First-principles data

BaAgScSeS₂ (space group P2₁/m); r2SCAN; magnetization M: 0.00 μB/atom
WNi12Sn2Te2 (space group Amm2); PBEsol; ΔE_f: -0.18 eV/atom
La₃NBr₃ (space group I4₁32); r2SCAN+rVV10; magnetization M: 0.00 μB/atom
HgInGaS₄ (space group I4̄), (100) surface; r2SCAN+rVV10; ionization potential (semilocal DFT): 7.00 eV; semilocal electron affinity χ = E_vac − E_C: 5.16 eV
Mg₇Hg₂₄RhSe₃₂ (space group P4̄3m); r2SCAN+rVV10; mass per unit volume: 7.02 g/cm³; E_hull (compound itself excluded from the hull): 63 meV atom⁻¹; cohesion energy: 2.39 eV/atom; electronic density of states at the Fermi level N(E_F): 0.01 per eV per atom
In₂ONF (space group Ibca); r2SCAN+rVV10; K_0: 147 GPa
HgBe₇Te₈ (space group C2), Hᵢ; r2SCAN, against HSE06's band edges; donor transition level below the conduction band minimum: 1.70 eV; E_A − E_V: 0.81 eV; ionisation energy of the defect's deepest level with respect to the closer band edge: 0.81 eV; formation energy of H_i⁺ at the VBM: 1.32 eV
Si₃O₃(PO₄)₂ (space group P1̄); r2SCAN+rVV10; mass per unit volume: 2.49 g/cm³; E_hull (compound itself excluded from the hull): 15 meV atom⁻¹; cohesion energy: 6.04 eV/atom